{"formula": "tetragonal intermetallic Ta3Cr", "sg": "P4/mmm, #123", "case": "(110) surface plane, 8.9 Å thin film", "xc": "HISS+SOC", "calculated band gap Eg [eV]": 0.00}
{"formula": "Al2BAs3", "case": "thin film exposing the (010) face, thickness ≈ 11 Å, indices referred to the ordered cell", "xc": "HSE12s", "calculated band gap Eg [eV]": 1.16}